Simulation summary

Formula  Case  Functional  Remark  Result
uncovered (111) face of CoSi2 with a terminal silicon–cobalt–silicon trilayer  surface Co atom (bonded to 7 Si, and to Hf of the adsorbate; 0.6 Å below the adsorbate-free surface's top heavy atom; one of 3 alike) beside intact adsorbed Hf(NMe2)4, coverage 0.91 per nm²  r²SCAN ΔSCF on r²SCAN+rVV10 geometries  its lab check passed, but had no case like this  core-level Co 2p3/2 binding-energy shift (relative to the substrate's own line) -0.17 eV; initial-state part of the Co 2p3/2 shift (relative to the substrate's own line) -0.07 eV; final-state (screening) part of the Co 2p3/2 shift (relative to the substrate's own line) -0.10 eV
adsorbate-free Co (0001) facet  Co atom (in C10H8Co; bonded to 10 C, and to Co of the surface) of reacted CoCp2 (split into C10H8Co (on Co) and 2 × H (on Co)), coverage 1.19 per nm²  RPBE ΔSCF on r²SCAN+rVV10 geometries  its lab check passed, but had no case like this; other products may be lower; less sure for a transition metal in a compound  core-level Co 2p3/2 binding-energy shift (relative to the substrate's own line) 1.18 eV